amorphous SiO$_{2}$ with 4.1 OH groups/nm², Ga atom (in a molecule with no bond to the surface; bonded to 3 C) of intact adsorbed GaEt3, surface concentration Γ = 0.69 nm⁻² by r2SCAN+rVV10 (remark: one small patch, and a learned potential made the glass; the surface is metastable, as it has a lower form) -> shortest Ga–C bond length 1.97 Å, longest Ga–C bond length 2.00 Å, height above the topmost non-hydrogen atom of the adsorbate-free surface 0.6 Å